r2SCAN with semicore states predicts that an O atom (bonded to 2 Ga and 1 Zn at 1.87 to 2.07 Å) in a-InGaZnO4 (low density, 5.24 g/cc) (pristine, quenched model 5) (remark: such values missed their lab check; a learned potential made the glass) has an oxygen-17 quadrupolar coupling C_Q of 4.84 MHz.